1. ZrHf3N4 [Cmmm]: MACE-MPA-0 (machine-learned potential) enthalpy of formation -1.8 eV per atom
2. orthorhombic Zn6Ca2SiGe [Amm2]: DFT-PBEsol enthalpy of formation -0.3 eV per atom
3. CuRhAl4 [Cmmm]: DFT (r2SCAN) enthalpy of formation -0.5 eV per atom
4. FePtO4 [Imm2]: DFT-PBEsol enthalpy of formation -0.9 eV per atom
5. Sn9Si2C [P3m1]: PBEsol+SOC (remark: doubtful: it includes the strain energy of another functional's geometry) enthalpy of formation 0.4 eV per atom
6. Cu3NbS3Se [R3m]: hybrid DFT (HSE06) enthalpy of formation -0.7 eV per atom
7. orthorhombic Nb3SbO8F4 [Pmm2]: hybrid DFT (HSE06) enthalpy of formation -2.7 eV per atom
8. Co6NiSn2Si2 [P3m1]: DFT (r2SCAN) enthalpy of formation -0.1 eV per atom